Computed values

| Formula | Space group | Case | Theory | Result | experiment |
|---|---|---|---|---|---|
| YFeO3 (yttrium iron oxide) | Pm-3m, no. 221 | - | DFT (PBE) | density 5.968 g cm⁻³; nearest-neighbor distance averaged over all atoms 2.042 Å; lattice constant a 3.771 Å; ⟨d_NN⟩ (Y site, 12-fold coordination) 2.667 Å | YFeO3 (perovskite, Pnma): density 5.667 g/cm³ (from unit-cell volume) |
| H2ZrMoO6 | R-3, no. 148 | - | DFT (PBE) | density 5.101 g cm⁻³; nearest-neighbor distance averaged over all atoms 1.573 Å; lattice constant a 4.698 Å; cell parameter along the c axis 14.57 Å; ⟨d_NN⟩ (Zr site, 6-fold coordination) 2.125 Å | - |
| wurtzite ZnS | P63mc | - | DFT (PBEsol) | density 4.203 g cm⁻³; nearest-neighbor distance averaged over all atoms 2.320 Å; lattice constant a 3.783 Å; cell parameter along the c axis 6.211 Å; ⟨d_NN⟩ (Zn site, 4-fold coordination) 2.321 Å | density 4.09 g/cm³ (wurtzite 2H, X-ray density), a = 3.814, c = 6.258 Å (wurtzite, metastable phase, stable above 1020 C) |
| Ga2NP | P3m1, no. 156 | - | DFT (PBE) | density 4.744 g cm⁻³; nearest-neighbor distance averaged over all atoms 2.089 Å; lattice constant a 3.554 Å; cell parameter along the c axis 5.902 Å; average distance from the Ga site to its first coordination shell 2.089 Å | - |
| Sr2PbSnO6 | P4/mmm | - | DFT (PBEsol) | density 6.941 g cm⁻³; nearest-neighbor distance averaged over all atoms 2.218 Å; lattice constant a 4.147 Å; cell parameter along the c axis 8.307 Å; ⟨d_NN⟩ (Sr site, 12-fold coordination) 2.934 Å | - |
| Pb5Ge7 (lead germanide) | P3, no. 143 | - | DFT (PBE) | density 6.806 g cm⁻³; nearest-neighbor distance averaged over all atoms 2.649 Å; lattice constant a 7.656 Å; cell parameter along the c axis 7.423 Å; ⟨d_NN⟩ (Pb site, 4-fold coordination) 2.837 Å | - |
| bcc Fe | Im-3m, no. 229 | +1% equibiaxial strain in (001) | DFT (PBE) | density 8.058 g cm⁻³; nearest-neighbor distance averaged over all atoms 2.464 Å; shortest bond length from Fe to its first coordination sphere 2.464 Å; first-shell Fe bond distance (max.) 2.464 Å; out-of-plane strain ε_⊥ for the (001) orientation -1.037 % | unstrained Fe (Im-3m): density 7.874 g/cm³ (at STP) |
| GeBiGaTe4 | P2, no. 3 | - | DFT (PBE) | density 6.010 g cm⁻³; nearest-neighbor distance averaged over all atoms 2.778 Å; lattice constant a 7.063 Å; lattice constant b 9.746 Å; cell parameter along the c axis 7.175 Å; cell angle beta (conventional cell) 105.4 ° | - |
| WReS3Se | P3m1 | - | PBE+D3(BJ) | density 8.384 g cm⁻³; nearest-neighbor distance averaged over all atoms 2.422 Å; lattice constant a 3.216 Å; cell parameter along the c axis 12.05 Å; ⟨d_NN⟩ (W site, 6-fold coordination) 2.473 Å | - |
| Nb2O5 (niobium oxide) | Pmmn, no. 59 | - | DFT (PBE) | density 4.409 g cm⁻³; nearest-neighbor distance averaged over all atoms 1.864 Å; lattice constant a 3.840 Å; lattice constant b 13.01 Å; cell parameter along the c axis 4.009 Å; minimum nearest-neighbour distance for Nb 1.784 Å | Nb2O5 (phase not stated): density 4.47 g/cm³ (theoretical (fully dense)) |
| ordered Ge0.75Sn0.25O2 | Immm, no. 71 | - | DFT (PBEsol) | density 6.345 g cm⁻³; nearest-neighbor distance averaged over all atoms 1.906 Å; lattice constant a 5.948 Å; lattice constant b 6.345 Å; cell parameter along the c axis 6.444 Å; ⟨d_NN⟩ (Sn site, 6-fold coordination) 2.029 Å | - |
| Cd2Sn2S3Se | Pm | - | DFT (PBEsol) | density 5.927 g cm⁻³; nearest-neighbor distance averaged over all atoms 2.760 Å; lattice constant a 6.826 Å; lattice constant b 4.007 Å; cell parameter along the c axis 6.939 Å; cell angle beta (conventional cell) 109.8 ° | - |